crystal, space group, case, theory, remark, result
La2 Ni1 O6 Sn1, P21/c, -, r2SCANh, -, largest atomic spin magnetic moment 1.712 Bohr magnetons
SbB5N6, Amm2, -, GFN1-xTB (tight binding), without LO-TO splitting, ω_max(Γ) 1546 cm^-1
scandium orthoaluminate, R3c, -, GW (G0W0@PBE), -, theoretical min. direct gap 7.524 eV
Ge2 Ni1 Pd1, P21/m, -2.25% [010] uniaxial strain, DFT-PBEsol, -, density of states within about 0.2 eV of the Fermi energy 0.355 states/eV per atom; uniaxial stress (tension positive) -1.506 GPa
Pt, Fm-3m, -0.5% biaxial strain in the (001) plane, PET-OMAD-S (machine-learned potential), -, "energy relative to the unstrained structure 0.285 meV per atom; average in-plane normal stress (+ tensile, − compressive) -0.661 GPa"
Al2 N3 Sc1, P3m1, -, DFT-PBEsol, -, conduction-band effective mass 0.84 m0
Ge3 S1 Se3 Sn1, Pm, -, rev-vdW-DF2, -, theoretical min. direct gap 0.864 eV
YH2F, P4/mmm, -, HSE06@PBE, -, theoretical bandgap energy 3.76 eV